Calculated properties

bare Mo(110) surface, reaction [C2H5O]* + Mo(NtBu)2(NMe2)2 → NMe2* + [C2H5O]Mo(NtBu)2(NMe2) (Mo(NtBu)2(NMe2)2 = bis(tert-butylimido)bis(dimethylamido)molybdenum) at a full inhibitor layer of ethanol (bound by EtOH → C2H5O* + ½ H2; 5.9 per nm²), less one molecule per cell,, A = 1.54 nm² per cell by rev-vdW-DF2//r2SCAN+rVV10 (remark: not checked against measurements; the reference layer relaxed to a lower form) -> reaction energy (from the separated reactants to the adsorbed products) 0.30 eV, reaction energy (from the separated reactants to the separated products) 0.96 eV
reaction NiO(Cp)* → NiO* + (Cp)* on Ni(111) by rev-vdW-DF2 (remark: this method puts whole depositions too far uphill) -> reaction energy (each species adsorbed separately) 0.22 eV
bare TiN(100) slab, reaction MoOF4 → MoOF3* + F* at a full inhibitor layer of aniline (bound by aniline → C6H6N* + ½ H2; 4.5 per nm²), less one molecule per cell,, A = 1.78 nm² per cell by optB88-vdW//r2SCAN+rVV10 (remark: not checked against measurements) -> reaction energy (from the separated reactants to the adsorbed products) -4.36 eV
Re(0001) with a terrace O density of 1.0 per nm², etch step *ReO2 + *O → ReO3(g) (the Re is an adatom, and takes O from the terrace), surface area of 1.05 nm² per cell by rev-vdW-DF2//r2SCAN+rVV10 (remark: not checked against measurements; the open-shell product is less sure) -> reaction energy (to the separated products) 5.15 eV, desorption energy of the gaseous product 4.46 eV, desorption energy of the gaseous product (from its lowest adsorbed form found) 4.44 eV